DFT results

With DD-r2SCAN, we obtain for the In_Hf-Li_i complex in m-HfO2 (charge-state-specific ground-state geometry) (remark: not checked against measurements) a lowest principal elastic dipole moment at charge 0 (positive sign: defect expands the lattice) of 1.9 eV, an intermediate eigenvalue of the elastic dipole tensor in charge state 0 (positive for lattice expansion) of 4.5 eV and a largest principal value of the elastic dipole tensor in charge state 0 (positive for lattice expansion) of 11.0 eV.